Calculated properties

Calculations on Zr3Ru5Si2 in P4/mbm with r2SCAN yield a principal EFG component V_zz at the Si site of -0.78 ×10²¹ V/m² and an EFG asymmetry parameter η at the Si site of 0.70.

With r2SCAN, we obtain for Nb2PdS5 in C2/m a resistivity–mean free path product along the worst axis of 340 ×10⁻¹⁶ Ω m².

With r2SCAN, we obtain for intermetallic Ce3Cu4Sn4 in No. 71 a principal EFG component V_zz at the Cu site of -1.63 ×10²¹ V/m², an EFG asymmetry parameter η at the Cu site of 0.79, an abs(C_Q) for Cu of 8.66 MHz and a highest Cu NQR frequency of 4.75 MHz.

With r2SCAN, we obtain for intermetallic Ti4AuIn in No. 65 a resistivity–mean free path product along the worst axis of 20.5 ×10⁻¹⁶ Ω m².

Calculations on niobium tetratelluride in No. 130 with r2SCAN+rVV10 yield a number of electrons in occupied 4d states per Nb atom of 4.3, an occupied Nb 4d band center relative to the Fermi level of -2.76 eV, a number of electrons in occupied 5s states per Te atom of 1.9, an occupied Te 5s band center relative to the Fermi level of -11.58 eV, a number of electrons in occupied 5p states per Te atom of 4.1 and an occupied Te 5p band center relative to the Fermi level of -3.29 eV.

Calculations on C9H3Cl3N4O5 in No. 4 with r2SCAN+rVV10 yield a valence-band separation E_v1 − E_v2 of 0.00 eV.

With r2SCAN, we obtain for La10Ge3Sb3 in No. 189 a Curie temperature of 317 K, a mean-field transition temperature T_MF of 609 K, a T_CW of 551 K and a bandwidth of spin-wave excitations of 1050 meV.

Calculations on FeCrF6 in R-3 with r2SCAN+U shifted to the HSE06 gap yield a refractive index extrapolated to infinite wavelength of 1.61, an electronic dielectric constant of 2.61, a 589 nm refractive index of 1.65, a Δn(λ → ∞) of 0.015, a birefringence Δn at 589 nm of 0.019 and an Abbe coefficient of 25.